Calculated properties

compound & symmetry & system & observed & theory & remark & result \\
\hline
(100)-oriented ordered Cd$_{0.2}$Zn$_{0.8}$S surface & Imm2, No. 44 & 7.7 Å thin film & - & PET-MAD-S 1.6 (machine-learned potential) & - & surface energy σ 0.49 J/m^2 \\
HfSeHBr & R3m & - & - & rVV10 & - & incompressibility 44 GPa \\
Mg3FeAl9Si5 & P-62m & Cu substituting for Al (3-fold site), 1 in 18 & - & PET-OMat-S (machine-learned potential) & - & substitution energy 0.33 eV \\
CoPd6Zn & P4/mmm & neutral Zn vacancy, 32-atom cell & - & HSE06 & - & maximum atom-resolved spin moment 2.615 μ_B \\
K2NaLiPbO4 & Cm & - & - & HSE06 & - & calculated E$_{gap}$ 2.74 eV \\
ordered Ta$_{0.5}$Nb$_{0.5}$W$_{0.5}$Mo$_{0.5}$ & F$\bar{4}$3m, No. 216 & - & Ta0.5Nb0.5W0.5Mo0.5 (Im-3m): Young's modulus = 220 GPa & PET-MAD-S 1.6 (machine-learned potential) & - & Voigt–Reuss–Hill shear modulus 64.10 GPa; Hill Young's modulus E$_{H}$ 170.2 GPa; elastic stiffness c11 249.9 GPa; elastic stiffness c12 121.4 GPa; elastic stiffness c44 64.00 GPa; Poisson's ratio (Voigt–Reuss–Hill average) 0.327 \\
Sr$_{3}$In$_{3}$SnGe$_{2}$H$_{3}$ & R3, No. 146 & - & - & SCAN+rVV10 & - & direction-averaged hole mass m$_{h}$ (harmonic mean) 0.103 m_0; E$_{mix}$ (ref. SrInGeH and SrInSnH, both P3m1) 2.210 meV per atom \\
AlBiO$_{4}$ & Cmmm, No. 65 & - & - & PBEsol & - & E$_{form}$ -1.73 eV atom⁻¹ \\
BaSr3La2O6 & C2 & - & - & TM & - & calculated E$_{gap}$ 0.00 eV \\
Ba$_{2}$SrIn$_{2}$As$_{4}$ & P$\bar{1}$, No. 2 & Sb$_{\mathrm{As}}$ defect (3-fold site), 1/16 substitution & - & DD-PBE0 & - & calculated widest DOS gap near the Fermi level E$_{F}$ 0.595 eV; calculated electronic gap between occupied and empty levels 0.595 eV \\
PdNi$_{2}$P & - & (010) slab, ~8 Å thick, indexed on the ordered crystal's axes, outermost Pd replaced by Li & - & PBEsol & - & mean nearest-neighbor separation 2.251 Å; thickness between the outermost atoms 7.465 Å; distance from a substituent to the closest unsubstituted atom of the slab 2.496 Å \\
VNi$_{2}$Ga & I4/mmm, No. 139 & - & - & HISS & doubtful: it relaxed to a cell whose proportions differ from the given one's by over 8% & electronic density of states near the Fermi level (within about 0.4 eV) 0.453 states/eV per atom \\
GaAlNAs & Pmn2$_{1}$, No. 31 & Sn$_{\mathrm{Al}}$ defect, 1/8 substitution & - & HSE06 & - & electronic density of states near the Fermi level (within about 0.4 eV) 0.106 states/eV per atom \\
IrRh8 & I4/mmm & neutral O interstitial, 27-atom cell, Ir-rich & - & HSE06 & doubtful: it includes the strain energy of another functional's geometry & ΔE$_{f}$ 1.32 eV \\
CuSe$_{2}$ (copper diselenide) & P6$_{3}$/mmc, No. 194 & - & - & LDA & - & electronic density of states near the Fermi level (within about 0.2 eV) 0.502 states/eV per atom \\
Li$_{4}$Sr$_{3}$Si$_{2}$N$_{6}$ & C2/m, No. 12 & neutral v$_{\mathrm{Li}}$ defect, relative to the pure elements, supercell of 45 atoms & - & PBEsol+D3 & doubtful: it includes the strain energy of another functional's geometry & ΔE$_{f}$ 2.41 eV \\
(11$\bar{2}$0)-oriented UHg$_{2}$ surface & P6/mmm, No. 191 & 5.1 Å thin film & - & LDA & - & electronic density of states near the Fermi level (within about 0.2 eV) 2.608 states/eV per atom; spin polarization around the Fermi energy 55.94 %; maximum atom-resolved spin moment 2.613 μ_B \\
ordered In$_{0.25}$Ga$_{0.5}$Al$_{0.25}$P & Pm, No. 6 & - & - & TASK & - & calculated widest DOS gap near the Fermi level E$_{F}$ 2.163 eV; calculated electronic gap between occupied and empty levels 2.163 eV \\
Pt$_{4}$Au$_{5}$ & I4/mmm, No. 139 & neutral v$_{\mathrm{Au}}$ defect (next to 6 Au and 6 Pt), platinum-rich, 27 atoms/cell & - & SG4 & doubtful: it includes the strain energy of another functional's geometry & ΔE$_{f}$ 1.64 eV \\
Ca$_{3}$Zn$_{8}$In$_{3}$ & C2/m, No. 12 & neutral v$_{\mathrm{In}}$ defect (8-fold site), 28-atom supercell & - & PBEsol & - & electronic density of states near the Fermi level (within about 0.4 eV) 0.446 states/eV per atom \\
SrCd$_{2}$Ge$_{2}$ & I4/mmm, No. 139 & - & - & r2SCAN & - & electronic density of states near the Fermi level (within about 0.2 eV) 0.371 states/eV per atom \\
LaRuZn & P-62m & - & - & r2SCAN & - & a 7.015 Å; c-axis length 4.227 Å; density 8.443 g/cm3; mean nearest-neighbor separation 2.773 Å; shortest interatomic distance d$_{min}$ 2.659 Å \\
MgAl$_{2}$Se$_{3}$S & Cm, No. 8 & - & - & PET-OMat-S+D3(BJ) (machine-learned potential) & - & E$_{form}$ -1.02 eV atom⁻¹ \\
CaPd$_{4}$Ge$_{2}$ & P4$_{2}$/mnm, No. 136 & - & - & r2SCAN & - & E$_{form}$ -0.68 eV atom⁻¹ \\